triclinic CuAuCdGeS3Te (P1), at a pressure of 4 GPa by r2SCAN (remark: without LO-TO splitting) → highest Γ-point phonon frequency 384 cm-1
orthorhombic SrPbO2 (Pmc2_1) by HSE06 → computed E_g 2.14 eV
TiTaNb2 (F-43m) by PBEsol → lowest Γ-point phonon frequency excluding acoustic modes (imaginary reported as negative) 107.6 cm-1
orthorhombic potassium niobate, +1.6% biaxial (010) strain at constant perpendicular cell length by PBEsol → lowest Γ-point phonon frequency excluding acoustic modes (imaginary reported as negative) -171.4 cm-1, mean electronic dielectric constant ε_∞ 5.415, direction-averaged n(0) 2.327 [experimental value: unstrained KNbO3 (Amm2): electronic permittivity = 4.69, refractive index = 2.3]
KNaAg2Te2 (P-3m1) by HLE17 → average electron effective mass 0.15 m_0
monoclinic RbAgF5 (C2/m) by PBEsol → lowest Γ-point phonon frequency excluding acoustic modes (imaginary reported as negative) 60.97 cm-1
tetragonal Sn2GeSi (P-4m2), under biaxial strain of -1% in the (001) plane by TASK → computed E_g 0.54 eV
hexagonal Co3Si (P6_3/mmc), uniaxial strain ∥ [0001]: +2.4% by GFN1-xTB (tight binding) → total energy per atom referenced to zero strain 6.287 meV/atom, applied uniaxial stress (σ > 0 for tension) 6.905 GPa
monoclinic CsAgAsCl6 (C2), uniaxial strain ∥ [001]: +1% by PET-OMAD-S (machine-learned potential) → mean atomic volume 32.6 Å³/atom
orthorhombic Ta4Pd5Pt (Cmmm) by r2SCAN+SOC → formation energy from the elements -0.40 eV atom⁻¹
tetragonal VSn3 (I4/mmm) by PBEsol+SOC → magnetic moment 0.74 μB per atom
HfVAl6 (P4/mmm) by PBEsol → formation energy from the elements -0.33 eV atom⁻¹
triclinic CdPb5S2Se4 (P1) by r2SCAN → formation energy from the elements -0.67 eV atom⁻¹
cubic TiMnRhGe (F-43m), +1.6% biaxial (001) strain at constant perpendicular cell length by PBEsol+DMFT → computed E_g 0.00 eV
trigonal SrCaPd2Ga2 (P-3m1), keeping the SrCaAu2Ga2 lattice by LDA → electronic DOS in a window of about ±0.2 eV centered on the Fermi energy 0.640 states/eV per atom
orthorhombic MgZr3N (Pmmm), under biaxial strain of -2.4% in the (100) plane by PBEsol (remark: without LO-TO splitting) → highest Γ-point phonon frequency 646 cm-1
LaYAl2In2 (P-3m1), on the lattice of LaYZn2In2 by PBEsol → (ρλ)_c 12.92 10⁻¹⁶ Ω m²
Sc3Mn2Pd (P4/mmm) by PBEsol (remark: without LO-TO splitting) → highest Γ-point phonon frequency 258 cm-1
tetragonal Ti2Ru3PtAl2 (I-4m2) by PET-MAD-S 1.6 (machine-learned potential) (remark: without LO-TO splitting) → highest Γ-point phonon frequency 387 cm-1
tetragonal Ga2Se2Te (I4_1md), uniaxial strain ∥ [001]: -0.5% by r2SCAN → lowest Γ-point phonon frequency excluding acoustic modes (imaginary reported as negative) 45.18 cm-1, mean electronic dielectric constant ε_∞ 6.266, direction-averaged n(0) 2.503, n_e − n_o -0.097
tetragonal Ag2CuPS4 (I-4) by RPA@r2SCAN → formation energy from the elements -0.35 eV atom⁻¹
monoclinic LaThN2I (P2_1/m), at a pressure of 2 GPa by PBEsol → mean atomic volume 24.0 Å³/atom
orthorhombic Rb2K2SeS (Pmn2_1) by PBEsol → average electron effective mass 0.28 m_0
tetragonal Mg4SeTe3 (P-4m2) by r2SCAN → formation energy from the elements -1.15 eV atom⁻¹
monoclinic AsSb3Se3Te3 (Pm) by r2SCAN+rVV10 → mean atomic volume 29.4 Å³/atom
orthorhombic Zr4Ag4Al3Ga (Imm2) by r2SCAN → average distance from Ga to its 3 nearest neighbors 2.610 Å
orthorhombic Rb2BeO2 (Ibam) by BEEF-vdW → elastic Debye temperature θ_D 205.3 K
cubic MgNi2Al (Fm-3m) by PET-OMAD-S (machine-learned potential) → polycrystalline shear modulus in the Voigt-Reuss-Hill approximation 43.23 GPa, Young's modulus E in the Hill approximation 116.3 GPa, elastic stiffness coefficient c11 142.8 GPa, elastic stiffness coefficient c12 116.8 GPa, elastic stiffness coefficient c44 90.80 GPa, ν (Hill average) 0.345
trigonal Cs2LiInF6 (P-3m1) by DD-r2SCANH → computed lowest direct bandgap 11.22 eV
NiAgIn4 (P4/mmm) by BLYP → formation energy from the elements -0.02 eV atom⁻¹
KLa2F7 (Cmmm) by PBEsol (remark: without LO-TO splitting) → highest Γ-point phonon frequency 466 cm-1
rhombohedral Rb2Na2HgAs2 (R-3m) by PBEsol → polycrystalline shear modulus in the Voigt-Reuss-Hill approximation 4.95 GPa, Young's modulus E in the Hill approximation 13.50 GPa, elastic stiffness coefficient c11 26.24 GPa, elastic stiffness coefficient c12 9.12 GPa, elastic stiffness coefficient c13 10.32 GPa